Computed values

1. Cl2 on the (0001) face of low-quartz SiO2 bearing 9.7 geminal silanol groups per nm², coverage 0.70 per nm², intact: HSE06-D3//r²SCAN+rVV10 (remark: the same calculation in r2SCAN+rVV10 missed its lab check) E_ads (negative for stable adsorption) -0.24 eV
2. MoF6 on clean monoclinic HfO2(-111), coverage 0.76 per nm², intact: ωB97M-V//r²SCAN+rVV10 (remark: not checked against measurements; at best metastable, as a reacted form is lower in r2SCAN+rVV10) E_ads (negative for stable adsorption) -2.73 eV